r2SCAN+DMFT at 600 K with a fixed double counting run on Ir2MnHf (space group #225), double counting: fixed, kelvin: 600 finished: magnetic-ion character at the poorer band edge in DMFT, set to 0 if gapless or if a wide band determines the gap = 0.00 %
r2SCAN+DMFT at 600 K with a fixed double counting run on Ga6Fe6Hf (space group #71), double counting: fixed, kelvin: 600 finished: magnetic-ion character at the poorer band edge in DMFT, set to 0 if gapless or if a wide band determines the gap = 0.00 %